| Formula | Symmetry | Functional | Result |
|---|---|---|---|
| Cs2Au2SeS | Amm2, #38 | r²SCAN+rVV10 | main component Vzz of the EFG tensor at Se -26.9 ×10²¹ V/m²; asymmetry parameter of the electric field gradient at Se 0.18; main component Vzz of the EFG tensor at S -12.1 ×10²¹ V/m²; asymmetry parameter of the electric field gradient at S 0.17; magnitude of the S quadrupole coupling constant 20.2 MHz; highest ν_NQR(S) 10.2 MHz |
| Ba3AsN | P63/mmc, #194 | r²SCAN+rVV10 | main component Vzz of the EFG tensor at Ba -6.90 ×10²¹ V/m²; asymmetry parameter of the electric field gradient at Ba 0.53; magnitude of the Ba quadrupole coupling constant 39.4 MHz; highest ν_NQR(Ba) 20.6 MHz; main component Vzz of the EFG tensor at As 2.92 ×10²¹ V/m²; asymmetry parameter of the electric field gradient at As 0.00 |
| alpha-cristobalite BeF2 | - | r2SCAN | main component Vzz of the EFG tensor at Be 0.027 ×10²¹ V/m²; asymmetry parameter of the electric field gradient at Be 0.95; magnitude of the Be quadrupole coupling constant 0.035 MHz; highest ν_NQR(Be) 0.020 MHz; main component Vzz of the EFG tensor at F 9.88 ×10²¹ V/m²; asymmetry parameter of the electric field gradient at F 0.23 |
| PaIO6 | R-3 | r2SCAN | main component Vzz of the EFG tensor at O 14.5 ×10²¹ V/m²; asymmetry parameter of the electric field gradient at O 0.04; magnitude of the O quadrupole coupling constant 8.96 MHz; highest ν_NQR(O) 2.69 MHz |
| LaCoPdSi2 | I-4m2, #119 | r2SCAN | main component Vzz of the EFG tensor at La -1.82 ×10²¹ V/m²; asymmetry parameter of the electric field gradient at La 0.04; magnitude of the La quadrupole coupling constant 9.07 MHz; highest ν_NQR(La) 1.94 MHz; main component Vzz of the EFG tensor at Co -1.71 ×10²¹ V/m²; asymmetry parameter of the electric field gradient at Co 0.02 |
| Sr2NH | Fd-3m, #227 | r2SCAN | main component Vzz of the EFG tensor at Sr 5.69 ×10²¹ V/m²; asymmetry parameter of the electric field gradient at Sr 0.00; magnitude of the Sr quadrupole coupling constant 42.0 MHz; highest ν_NQR(Sr) 7.00 MHz; main component Vzz of the EFG tensor at N -0.70 ×10²¹ V/m²; asymmetry parameter of the electric field gradient at N 0.00 |
| MgPdF6 | R-3, #148 | r2SCAN | main component Vzz of the EFG tensor at Mg -0.189 ×10²¹ V/m²; asymmetry parameter of the electric field gradient at Mg 0.00; magnitude of the Mg quadrupole coupling constant 0.911 MHz; highest ν_NQR(Mg) 0.273 MHz; main component Vzz of the EFG tensor at F 22.3 ×10²¹ V/m²; asymmetry parameter of the electric field gradient at F 0.14 |
| Sc3Fe | Cmcm, #63 | r2SCAN | main component Vzz of the EFG tensor at Fe -1.17 ×10²¹ V/m²; asymmetry parameter of the electric field gradient at Fe 0.43 |
| C24H16FeN10Se2 | P-1, #2 | r²SCAN+rVV10 | main component Vzz of the EFG tensor at Fe -2.88 ×10²¹ V/m²; asymmetry parameter of the electric field gradient at Fe 0.48; main component Vzz of the EFG tensor at Se 57.0 ×10²¹ V/m²; asymmetry parameter of the electric field gradient at Se 0.04 |
| BaIn2ThBr8 | Pmmm, #47 | r²SCAN+rVV10 | main component Vzz of the EFG tensor at Ba 4.51 ×10²¹ V/m²; asymmetry parameter of the electric field gradient at Ba 0.96; magnitude of the Ba quadrupole coupling constant 25.7 MHz; highest ν_NQR(Ba) 14.7 MHz; main component Vzz of the EFG tensor at In 2.49 ×10²¹ V/m²; asymmetry parameter of the electric field gradient at In 0.35 |
| Ti4C2SbTe | P-6m2, #187 | r2SCAN | main component Vzz of the EFG tensor at Te 0.85 ×10²¹ V/m²; asymmetry parameter of the electric field gradient at Te 0.00 |
| Mo2Ni8Pd | C2/m, #12 | r2SCAN | main component Vzz of the EFG tensor at Mo 1.17 ×10²¹ V/m²; asymmetry parameter of the electric field gradient at Mo 0.99; magnitude of the Mo quadrupole coupling constant 0.621 MHz; highest ν_NQR(Mo) 0.165 MHz; main component Vzz of the EFG tensor at Pd 1.80 ×10²¹ V/m²; asymmetry parameter of the electric field gradient at Pd 0.93 |
| Sc4PdSnO | Cmcm, #63 | r2SCAN | main component Vzz of the EFG tensor at Sn -4.53 ×10²¹ V/m²; asymmetry parameter of the electric field gradient at Sn 0.17; main component Vzz of the EFG tensor at O 2.00 ×10²¹ V/m²; asymmetry parameter of the electric field gradient at O 0.14; magnitude of the O quadrupole coupling constant 1.24 MHz; highest ν_NQR(O) 0.370 MHz |
| Ce2Zn5Sn | Cmcm, #63 | r2SCAN | main component Vzz of the EFG tensor at Sn -8.25 ×10²¹ V/m²; asymmetry parameter of the electric field gradient at Sn 0.20 |
| Y3Co2Pt | P4/mmm, #123 | r2SCAN | main component Vzz of the EFG tensor at Co 0.85 ×10²¹ V/m²; asymmetry parameter of the electric field gradient at Co 0.00; magnitude of the Co quadrupole coupling constant 8.65 MHz; highest ν_NQR(Co) 1.85 MHz |
| KAgScTe3 | P21/m, #11 | r²SCAN+rVV10 | main component Vzz of the EFG tensor at Sc -1.67 ×10²¹ V/m²; asymmetry parameter of the electric field gradient at Sc 0.73; magnitude of the Sc quadrupole coupling constant 8.87 MHz; highest ν_NQR(Sc) 1.80 MHz |